Simulation summary

At the r²SCAN+rVV10 level, single Cl atom adsorbed on an a-HfO2 slab bearing 6.7 OH per square nanometre (coverage 0.84 per nm²) (remark: not checked against measurements; one small patch, and a learned potential made the glass) shows an energy of adsorption, negative when adsorption is favorable of -1.58 eV and an adsorption energy with respect to 1/2 Cl2(g) of -0.28 eV. At the r²SCAN level, an interstitial Mg atom in silicon-I (in its lowest form at each charge) shows an Ω_rel at q = 0 of 10.1 Å3. According to optB88-vdW//r²SCAN+rVV10, the reaction AsH3 → AsH2* + H* (with the H going to the surface's O, opening one of the surface's Si-O bonds) on methyl-terminated amorphous SiO2 with residual OH (2.8 Si-CH3 and 1.4 OH per nm²), a model of SiOCH (1.45 nm² cell) (remark: not checked against measurements; one patch of a glass that a learned potential made; the slab may have a lower form) has an energy change of reaction from isolated reactants to adsorbed products of 1.35 eV. At the HSE06 on r²SCAN geometries level, an O atom (neighbours Ga at 1.83 Å (which has 4 O), Ga at 1.86 Å (3 O), In at 2.15 Å (6 O); 2.68 Å from the defect) at an O vacancy (charge +1; the missing O was bonded to 3 Ga; nearest metals Ga at 1.8 Å, Ga at 2.2 Å, Ga at 2.2 Å, Ga at 2.7 Å and Ga at 3.4 Å) in amorphous In-Ga oxide (In:Ga = 1:5) (remark: not checked against measurements; a learned potential made the glass; this form is never the stable one in HSE06) shows a Fermi contact coupling A_iso of ¹⁷O of -74.8 MHz, a ¹⁷O hyperfine tensor eigenvalue closest to zero of -63.8 MHz, a principal ¹⁷O hyperfine coupling constant of intermediate magnitude of -64.5 MHz and a ¹⁷O HFC tensor principal value of greatest magnitude of -96.1 MHz. According to B2GP-PLYP-D3(BJ)//ωB97X-D3(BJ), electron-impact ion-pair formation from gas-phase Mn(O2CH) giving Mn⁺ + O2CH⁻ (remark: not checked against measurements) has a reaction threshold energy from thermochemistry at 0 K of 7.62 eV. At the transition-state theory on r²SCAN+rVV10 level, the reaction Si-Si + H2 → Si-H + H-Si of one molecule with one Si-Si bond in a-Si:H with 10 at.% H (H12Si108 model) (at one 2.33 Å bond picked as typical, with the attacked Si bonded to 4 Si, and the leaving Si to 4 Si at angles of 89°, 111° and 134° to the bond) (remark: not checked against measurements; a learned potential made the glass; other bonds change too; some cells of the glass have a lower form; may be several orders of magnitude too high; no tunnelling or back reaction) shows a log₁₀ k_eff (effective rate per bond in s⁻¹, equilibrium with 1 bar gas, 25 °C) of -22.5. At the r²SCAN+rVV10//rev-vdW-DF2 level, tetragonal zinc tetraphosphide (space group P4_12_12) (remark: not checked against measurements) shows a ΔGf at T = 200 °C (harmonic, reference states: solid Zn, black P) of -0.156 eV per atom, a ΔGf at T = 300 °C (harmonic, reference states: solid Zn, black P) of -0.157 eV per atom and a ΔGf at T = 400 °C (harmonic, reference states: solid Zn, black P) of -0.157 eV per atom. According to B2GP-PLYP-D3(BJ)//ωB97X-D3(BJ), gaseous Ta(NtBu)H2 (name: (tert-butylimido)dihydridotantalum) (remark: not checked against measurements; a ground state's spin is unsure) has an adiabatic electron affinity of 0.68 eV and a vertical detachment energy of the anion of 0.98 eV. At the ωB97X-D3(BJ) level, the TS for the homogeneous vapor-phase exchange of ligands that converts VOCl3 and BH3 into VH(O)Cl2 and BH2Cl (singlet path, step 1 of 2) shows an absolute frequency of the imaginary mode of 130 cm^-1, a vanadium–boron interatomic distance for the additional bond joining the reactants of 2.68 angstrom, a Mayer bond order (MBO) of the additional V–B bond linking the reactants of 0.19 and a q_Hirshfeld (first reactant fragment) of 0.20 e. At the HSE06 (partly with r²SCAN force constants) + T-matrix and Boltzmann transport level, an interstitial Co atom in diamond (carbon) (charge -1, no free-carrier scattering, 1e20 defects/cm³) (remark: the same calculation in r2SCAN missed its lab check on dopants that give free carriers; from a small supercell, whose images affect the defect strongly) shows a lattice contribution to the thermal conductivity at 200 K of 722 W/(m K), a lattice contribution to the thermal conductivity at 400 K of 386 W/(m K) and a lattice contribution to the thermal conductivity at 600 K of 349 W/(m K). At the PBEsol on rescaled r²SCAN geometries level, a freestanding NW (wire axis ∥ [100], D = 0.59 nm) of orthorhombic titanium monosilicide (space group Pnma) (12 atoms per repeat, as Ti6Si6) (remark: partly reconstructed from the ideal cut) shows a broadened density of states at the Fermi level (EF in the band gap) of 0.487 states/(eV atom). According to rev-vdW-DF2//r²SCAN+rVV10, the reaction Ru(tmm)(CO)3 → C7H5O3Ru* + H* (by C-H scission; Ru(tmm)(CO)3 = tricarbonyl(trimethylenemethane)ruthenium) at a full inhibitor layer of 2,2,6,6-tetramethyl-3,5-heptanedione (enol) (bound by Hthd → C11H19O2* + ½ H2; 1.9 per nm²) on bare ruthenium(0001) (1.57 nm² cell) (remark: not checked against measurements; the inhibitors move aside, over an unknown barrier) has an energy change of reaction from isolated reactants to adsorbed products of 1.37 eV. At the r²SCAN + Kubo-Greenwood on PBEsol geometries level, randomly distributed substitutional Al on Sc sites in cubic scandium trialuminide (space group Pm-3m) (2.9 per 100 lattice sites, or 12% of the Sc sites, atoms at rest, averaged over directions) (remark: not checked against measurements) shows a ρ_res of 29.5 μΩ-cm and a residual electrical resistivity normalized by defect concentration of 10 μΩ cm per % of sites. At the r²SCAN level, a Ga atom (neighbours O at 1.84, 1.85, 1.88 and 1.90 Å; nearest metal Ga at 3.19 Å; 4.5 Å from the defect) at an O vacancy (charge +1; the missing O was bonded to 2 Ga and 1 Zn; nearest metals Ga at 1.5 Å, Zn at 2.3 Å, Ga at 2.4 Å, Ga at 3.0 Å and Ga at 3.1 Å) in amorphous Ga-Zn-O with Ga:Zn = 2:1 (remark: not checked against measurements; a learned potential made the glass; this method's Ga and In couplings were 30 to 70% too small in two measured radicals; the isotropic part lacks core polarization; this form is never the stable one in HSE06) shows an isotropic component of the ⁶⁹Ga hyperfine coupling tensor of 63.2 MHz, a ⁶⁹Ga principal HFCC (smallest in magnitude) of 60.3 MHz, a principal ⁶⁹Ga hyperfine coupling constant of intermediate magnitude of 60.5 MHz and a largest-magnitude ⁶⁹Ga A-tensor principal component of 68.8 MHz. At the RPBE on r²SCAN geometries level, Cu migration by the vacancy mechanism in TaB2 (space group P6/mmm) (on Ta's site, paired with a vacancy of Ta) (remark: not checked against measurements; activation energies built on it missed their lab check) shows a barrier to migration parallel to the (001) plane of 5.07 eV, an upper bound on the barrier to 3D long-range migration, Em of 7.63 eV and an energy of the highest solute–vacancy exchange transition state above the lowest-energy solute–vacancy pair of 5.07 eV. According to ωB97M-V//PBE0-D3(BJ), the gas-phase reaction Hf2Br8 → 2 HfBr4 (remark: not checked against measurements) has a Δ_dissH(298 K) of 28.3 kJ mol⁻¹. According to ωB97M-V//ωB97X-D3(BJ), the gas-phase dissociation GeMe2Br → GeMeBr + CH3 (remark: not checked against measurements) has a dissociation energy at 0 K of 1.68 eV. According to HISS, N on O's site in InGaZnO4 (space group P2/m) (with its cations ordered, on the O site with 3 In + 1 Zn neighbours at a mean 2.12 Å, net spin 1 μB at charge +4 and 2 μB at charge +3, in a metastable form at charge +3) (remark: it has rearranged away from the named sites; one charge is never the lowest (negative U); an unsure charge correction; from an extrapolated curve; such values missed their lab check) has an E(q = +3, Req of q = +4) − E(q = +3, Req of q = +3) of 1.03 eV and a Huang–Rhys factor in charge state +3, starting from the geometry of charge state +4 of 41. At the DD-PBE0 level, one Cl atom replacing one O atom in amorphous In-Zn oxide (In:Zn atomic ratio 1:5) (at an O site originally bonded to Zn at 1.98 Å, Zn at 2.01 Å, In at 2.16 Å, In at 2.23 Å) (remark: a learned potential made the glass; not checked against measurements; one site in one model) shows an O-vacancy filling reaction energy vs. ½Cl2 (q_empty = 0, q_filled = +1, EF at CBM, favorable below zero) of -2.06 eV and an O-vacancy filling reaction energy vs. ½Cl2 (q_empty = +2, q_filled = +1, EF at CBM, favorable below zero) of -2.79 eV. At the scalar-relativistic Hartree-Fock level, a neutral Tc atom interacting with a neutral Rh atom in vacuum (lowest electronic state found, relative to the separate atoms) (remark: not checked against measurements) shows an interaction energy at a separation of 1.3 Å of 44.21 eV, an interaction energy at a separation of 1.4 Å of 27.82 eV, an interaction energy at a separation of 1.5 Å of 18.04 eV, an interaction energy at a separation of 1.6 Å of 12.49 eV, an interaction energy at a separation of 1.8 Å of 6.137 eV and an interaction energy at a separation of 2 Å of 3.053 eV. At the ωB97M-V/SMD//B3LYP-D4 level, the aqueous cleavage of the Hf-O bond of Hf(OH)3-OTi(OH)3 (a cluster model of doped or mixed HfO2) by water (3 further explicit waters, in pure water, hydrolysis) (remark: this method missed its lab check; the metal has fewer neighbors than in many solids, so may react far more easily than its film; the metal may hold too few waters; ωB97M-V's barriers on metals are below measured ones; forms with a further bridge, which can be much lower, were left out) shows a Δ‡G at 25 °C (greatest increase from the reactants or any preceding local minimum) of 76.4 kJ mol⁻¹ and a log10 of the pseudo-first-order Eyring rate constant per bond in s⁻¹ at 25 °C in pure water of -0.6. According to ωB97M-V//ωB97X-D3(BJ), the EI fragmentation GeH(NH2)2 + e⁻ → [NH2]⁺ + GeH(NH2) + 2e⁻ (gas phase) (remark: not checked against measurements) has a reaction threshold energy from thermochemistry at 0 K of 12.90 eV. According to ωB97M-V//ωB97X-D3(BJ), gaseous GeHFCl2 (name: dichlorofluorogermane) has a Cl 3p character of the added electron's orbital in the geometry-optimised anion of 36 %, a Ge 4p character of the added electron's orbital in the geometry-optimised anion of 26 %, a Ge 4s character of the added electron's orbital in the geometry-optimised anion of 24 %, a H 1s character of the added electron's orbital in the geometry-optimised anion of 5 % and a r.m.s. radius of the attached electron's orbital in the geometry-optimised anion of 2.1 angstrom. According to r²SCAN+rVV10//rev-vdW-DF2, CH3C(CH3)NC(CH3)N adsorbed on Co/Si-terminated CoSi(100) (remark: the same calculation in rev-vdW-DF2 missed its lab check; the energy of spin polarization is rev-vdW-DF2's; the slab's lower magnetic state isn't used) has a formation energy referenced to gas-phase CH4, NH3 and H2 of 4.83 eV. At the r²SCAN+rVV10 level, rutile TiO2 with 6 Hf for Ti in 8 formula units (one quasi-random cell, stress-free, space group Cm, the ideal rutile cell's axes a ≤ b) (remark: not checked against measurements) shows a unit cell parameter a of 4.773 angstrom, a unit cell parameter b of 4.773 angstrom, a unit-cell dimension c of 3.150 angstrom, a V per formula unit of 35.88 Å3 and a maximum deviation of the cell angles from 90° of 0.3 degrees. According to LC-ωPBE-D3(BJ)/SMD//B3LYP-D4 with no outer waters, the substitution of HF for H2O in aqueous [ZrF(OH)(H2O)6]²⁺ to form [ZrF2(H2O)6]²⁺ (remark: not checked against measurements, and ωB97M-V/SMD's mean absolute error on binding constants is 8.1 log units) has a logarithm of the equilibrium constant (log_10 K) at 25 °C of 10.0. At the r²SCAN+rVV10 level, Cl/Al(111) with 1.2 Cl atoms nm⁻² adsorbed on the originally clean surface (0.83 nm² cell) (remark: from a provisional projection) shows a mean Cl-Al ICOHP for added Cl bonded to 1 Al of -6.09 eV and a mean chlorine–aluminum bond order (ICOBI) for added chlorine bound to 1 Al of 0.73. At the binary-encounter-Bethe (BEB) theory on Hartree-Fock orbitals with an ωB97M-V threshold level, gaseous GaMe2(acac) (name: (acetylacetonato)dimethylgallium) (remark: not checked against measurements) shows a total ionisation cross section σ_ion for 70 eV electrons of 21.9 Å², a total ionisation cross section σ_ion for 100 eV electrons of 21.8 Å², a total ionisation cross section σ_ion for 200 eV electrons of 17.9 Å², a total ionisation cross section σ_ion for 500 eV electrons of 10.9 Å² and a total ionisation cross section σ_ion for 1000 eV electrons of 6.73 Å². At the r²SCAN level, a Zn atom (bonded to 4 O; 3.50 Å from the defect) at an O vacancy holding two H (charge 0; as two H on metals; the missing O was bonded to 2 In and 1 Ga; nearest metals Ga at 1.8 Å, In at 2.1 Å, Zn at 3.0 Å, In at 3.2 Å and Zn at 3.4 Å) in In-Ga-Zn oxide (amorphous, 5:1:6 metal atomic ratio) (remark: such values missed their lab check; a learned potential made the glass; includes a lasting rearrangement of the glass) shows a ⁶⁷Zn NQCC (C_Q) of -19.8 MHz and a η (EFG) of 0.08. At the one-shot HSE06 on r²SCAN+rVV10 orbitals and geometries level, an unsupported 12-cation-layer (001) slab cleaved from ferroelectric o-ZrO2 (Pca21) (polar axis c, with 1 × (F⁻ added on the positive face and O replaced by F on the negative face) per 27 Å² cell) (remark: not checked against measurements; the k-mesh can miss a band edge) shows an IE (positive polar face) of 7.43 eV, an ionisation energy at the polarisation's negative face of 8.07 eV, a χ (P⁺ surface) of 2.23 eV, an electron affinity χ of the negatively poled surface of 2.87 eV and a computed energy gap (counting any surface states) of 5.20 eV. According to r²SCAN ΔSCF on HSE06 geometries, an O atom (bonded to 2 Si at 1.57 Å with an angle of 173°; 6.1 Å into the amorphous SiO2 from the interface) in a stack of a-ZrO2/a-SiO2 stack (remark: atoms' shifts narrowly missed their lab check; one small model of the interface; includes this model's interface dipole) has an O 1s BE shift (reference: mean peak position inside the amorphous ZrO2 film) of 1.85 eV. According to LAK with a full core hole on r²SCAN geometries, an O atom (neighbours In at 2.06 Å (which has 5 O), In at 2.08 Å (6 O), In at 2.13 Å (5 O)) in In-Ga-Zn oxide (amorphous, 10:1:1 metal atomic ratio) (defect-free, quenched sample 1, 1 eV broadening, energy scale calibrated to ZnO's measured peak) (remark: not checked against measurements; a learned potential made the glass) has a σ_peak (O K-edge absorption, 1st of 3 peaks) of 1.13 Mb, a maximum cross-section σ_max of O K-edge absorption peak 2 of 3 of 0.70 Mb and an O K-edge XANES peak cross-section (peak 3 of 3) of 0.49 Mb.